Calculated properties

We ran r²SCAN on tetragonal LaNiIrAs₂ [P4/nmm] and found that its mean Bader charge (La) is 1.60 e, its mean Bader charge (Ni) is -0.10 e, its mean Bader charge (Ir) is -0.83 e and its mean Bader charge (As) is -0.33 e.
We ran r²SCAN+U on Mn2FeWO6 [P1] and found that its mean Bader charge (Mn) is 1.55 e, its mean Bader charge (Fe) is 1.51 e, its mean Bader charge (W) is 3.17 e and its mean Bader charge (O) is -1.30 e.
When monoclinic CrRh₂Te₄ [C2/m] is calculated with r²SCAN, the mean Bader charge (Cr) is 0.93 e, the mean Bader charge (Rh) is -0.18 e and the mean Bader charge (Te) is -0.14 e.
When Ca2Ag17 [R-3m] is calculated with r²SCAN, the mean Bader charge (Ca) is 1.47 e and the mean Bader charge (Ag) is -0.17 e.
When tetragonal AcCu₂GeSi [I4mm] is calculated with r²SCAN, the mean Bader charge (Ac) is 1.68 e, the mean Bader charge (Cu) is -0.23 e, the mean Bader charge (Ge) is -0.71 e and the mean Bader charge (Si) is -0.50 e.
We ran r²SCAN+rVV10 on orthorhombic Na₂LiAgI₄ [Pmn2₁] and found that its mean Bader charge (Na) is 0.86 e, its mean Bader charge (Li) is 0.89 e, its mean Bader charge (Ag) is 0.35 e and its mean Bader charge (I) is -0.74 e.
When TaSbO5 [C2/c] is calculated with r²SCAN, the mean Bader charge (Ta) is 3.07 e, the mean Bader charge (Sb) is 3.20 e and the mean Bader charge (O) is -1.25 e.
When trigonal CsCuMn₂Cl₈ [P3̄] is calculated with r²SCAN+U+rVV10, the mean Bader charge (Cs) is 0.88 e, the mean Bader charge (Cu) is 1.11 e, the mean Bader charge (Mn) is 1.45 e and the mean Bader charge (Cl) is -0.61 e.